Computed values

formula  symmetry  functional  computed band gap [eV]
Ca5Au4Pb  P4/mmm  WC  0.00
TeSeO4  Pmmn  HSE06+D3(BJ)  3.36